Computed values

Q: What does PBEsol give for the (100) facet of Mg2Zn3Te5 (space group Imm2) (thickness t = 4.4 Å)?
A: The surface energy is 0.29 J/m².

Q: What does LDA give for the neutral Li interstitial (Li(i)) in InAlN2 (space group P3m1) (36-site supercell, all Δμ = 0 relative to the elemental phases) (remark: doubtful: it includes the strain energy of another functional's geometry)?
A: The formation energy is 0.92 eV.

Q: What does PBE+D4 give for the (110) facet of AlAs (thickness t = 10.1 Å) (remark: doubtful: it includes the strain energy of another functional's geometry)?
A: The surface energy is 0.95 J/m².

Task: estimate the r2SCAN+D3(BJ) result for a nanosheet of BaSnF4 (space group P4/nmm) (2 ML).
Answer: calculated band gap 3.81 eV

Q: What does PBE+D3 give for a nanosheet of Sb2SeTe2 (space group R3m) (2 ML) (remark: doubtful)?
A: The ionization potential is 5.26 eV.

Q: What does HSE06@PBE give for Ga4AlPAs4 (space group Cm)?
A: The calculated widest gap near the Fermi level is 1.279 eV and the calculated gap between filled and empty levels is 1.279 eV.

Task: estimate the PET-OMat-S (machine-learned potential) result for Ge7Sn2Si (space group Imm2).
Answer: volume 25.9 Å³ per atom

Task: estimate the r2SCAN result for Au2Ag7InSn2 (space group Amm2).
Answer: density of states within about 0.4 eV of the Fermi level 0.270 states/eV per atom

Q: What does r2SCAN give for Pb2TeS (space group P4/mmm)?
A: The density is 7.658 g/cm³, the mean distance to the nearest neighbour is 3.144 Å, the mean distance from Te to its 6 nearest neighbours is 3.145 Å and the mean distance from S to its 6 nearest neighbours is 3.145 Å.

Task: estimate the PBEsol result for a neutral Ta vacancy (V(Ta)) in K2TaNbO6 (space group P4/mmm) (calculated in a cell of 40 atoms).
Answer: mean outward shift of the defect site's first shell of neighbours 0.122 Å and largest shift of a host atom 0.169 Å

Q: What does PBE+D3(BJ) give for δ-GaSe?
A: The lattice constant a is 3.779 Å and the lattice constant c is 31.82 Å.
In experiments on it, a = 3.755, c = 31.99 Å (δ, single crystal, X-ray diffraction).

Q: What does WC give for the (110) surface of stishovite (SiO2) (space group P42/mnm) (5.9 Å film)?
A: The ionization potential is 8.13 eV.
Experiment gives SiO2 (amorphous) an ionisation energy of 9.4 eV.

Task: estimate the rev-vdW-DF2 result for the (11-20) facet of GaAl2PAs2 (space group P3m1) (thickness t = 7.9 Å).
Answer: electron affinity 4.34 eV

Q: What does PBE give for a neutral Ba vacancy (V(Ba)) in cubic BaF2 (calculated in a cell of 24 atoms)?
A: The largest spin moment on one atom is 0.166 μB.

Task: estimate the revPBE+D3(BJ) result for a neutral Se vacancy (3-fold site) in a sheet of Sb2Se3 (35-atom cell).
Answer: electron affinity 4.41 eV

Task: estimate the LDA result for Sc2Zn2InGaO8 (space group Cm) (remark: doubtful: it includes the strain energy of another functional's geometry).
Answer: energy of mixing from ScZnInO4 and ScZnGaO4 in the R3m structure -4.720 meV/atom